DFT results

## Ag2Ru2O7 (#12)
r²SCAN and HSE06 results
static ε_r: 12.1

## Y2AgAu3Al4 (P-4m2)
r²SCAN results
Drude plasma frequency in the a direction: 5.8 eV
plasma frequency ω_p along c: 4.5 eV

## AuIn5Te8 (#5)
r²SCAN+rVV10 and r²SCAN results
remark: signs depend on the cell's orientation
piezoelectric stress coefficient e34: 0.16 C/m2
piezoelectric stress coefficient e36: -0.02 C/m2

## V2GaC (P63/mmc)
r²SCAN results
phonon energy at which the cumulative resistivity at 77 K reaches 50% of its total: 20 meV

## BaLaAuTeSe2 (#63)
HSE06 with spin–orbit coupling results
number density of carriers of each sign without doping at 900 K: 3.6e+15 cm^-3

## In2CrS4 (Imma)
r²SCAN results
S a-axis RMS displacement at 298 K: 0.097 Å
root mean square displacement (RMSD) of S along the crystallographic b axis at 298 K: 0.097 Å
√⟨u_c²⟩ of S at 298 K: 0.107 Å

## In2Si2O7 (#227)
r²SCAN results
average frequency weighted by the In partial VDOS: 158 cm-1
average frequency weighted by the Si partial VDOS: 487 cm-1
average frequency weighted by the O partial VDOS: 523 cm-1

## SrSnGeO5 (#15)
r²SCAN results
constant-volume specific heat capacity at 298 K: 0.421 kJ/(kg K)